Simulation summary

According to DFT-LDA, the (001) surface of CsSbO2 [C2/c] (9.4 Å film) has an electron affinity of 2.3 eV. At the DFT (PBE) level, the MgZn₃S₃Se(112̄0) surface [R3m] (3.9 Å thick) shows an electron affinity of 3.2 eV. At the DFT-LDA level, a freestanding sheet of YBr₃ [C2/m] (3-layer-thick film) shows an electron affinity of 3.9 eV. According to LDA+U, the (110) surface of MgV2O6 [C2/m] (13.0 Å film) has an electron affinity of 5.2 eV. According to LAK, a neutral selenium vacancy defect (Vac(Se)) in a sheet of Al₄TeSeS₂ (periodic cell with 32 atoms) (remark: doubtful) has an electron affinity of 3.8 eV. According to PBEsol+D3, the (100) surface of SrCdGeTe4 [P-42m] (12.6 Å film) has an electron affinity of 4.8 eV. According to DFT (PBEsol), the SnCdSeTe(112̄0) surface [R3m] (8.5 Å thick) has an electron affinity of 3.9 eV. At the PBE+D3(BJ) level, the tetragonal SiS₂(110) surface [I4̄2d] (10.0 Å thick) shows an electron affinity of 4.3 eV. At the HSE06@PBE level, a (0001) thin film of Si₃N₄ (≈7 Å thick, N → As substitution at the outermost N sites) shows an electron affinity of 3.9 eV. According to r2SCAN meta-GGA, the In₂GaSb₃(112̄0) surface [P3m1] (9.0 Å thick) has an electron affinity of 3.9 eV. According to DFT-LDA, the (110) surface of zinc-blende SiGe [F-43m] (9.9 Å film, hydrogen-capped) has an electron affinity of 3.6 eV. According to HSE06 hybrid DFT, the (110) surface of YPtSb [F-43m] (4.6 Å film) has an electron affinity of 3.1 eV.